First-principles data

Task: estimate the r2SCAN result for Y2NBr3 in C2/m, no. 12.
Answer: average electron effective mass 1.36 m_0

Task: estimate the rVV10 result for a free-standing 2D crystal of CuSe2Cl in P2_1/c, no. 14 (2-layer stack).
Answer: average electron effective mass 1.09 m_0

Q: What does r2SCAN+rVV10 give for Hg3InGa2Te3I3 in P31m (remark: doubtful)?
A: The average electron effective mass is 0.14 m_0.

Q: What does HSE06 give for a free-standing 2D crystal of Mo2SeTe3 in P2/m, no. 10 (4-layer stack)?
A: The average electron effective mass is 0.55 m_0.

Task: estimate the TASK result for Hf2PbBaO6 in Imm2, no. 44.
Answer: average electron effective mass 0.46 m_0

Q: What does r2SCAN+D3(BJ) give for SrAgBiSe3 in P21/m?
A: The average electron effective mass is 0.28 m_0.

Q: What does HSE06 give for Nb4CoIr3Pb4 in P-43m?
A: The average electron effective mass is 0.39 m_0.

Q: What does GLLB-SC give for Y2S2Se in Immm?
A: The average electron effective mass is 0.48 m_0.

Q: What does r2SCAN give for ScSbTe3 in Pnma, no. 62?
A: The average electron effective mass is 0.52 m_0.

Task: estimate the HSEsol result for a free-standing 2D crystal of MoWS3Se in C2/m, no. 12 (3-layer stack).
Answer: average electron effective mass 0.43 m_0

Task: estimate the r2SCAN result for Al2CS in I-42d, no. 122.
Answer: average electron effective mass 0.32 m_0

Q: What does rev-vdW-DF2 give for BiSbSTe2 in Cm, no. 8?
A: The average electron effective mass is 0.18 m_0.

Q: What does HSE12+SOC give for PbY2Te4 in C2/m, no. 12?
A: The average electron effective mass is 0.27 m_0.

Q: What does r2SCAN give for Sn4RbCsBr10 in I422, no. 97 (remark: doubtful)?
A: The average electron effective mass is 0.41 m_0.

Q: What does PBEsol give for SrBF5 in Amm2?
A: The average electron effective mass is 0.55 m_0.

Task: estimate the PBEsol result for AlLiK2P2 in Ibam, no. 72.
Answer: average electron effective mass 0.53 m_0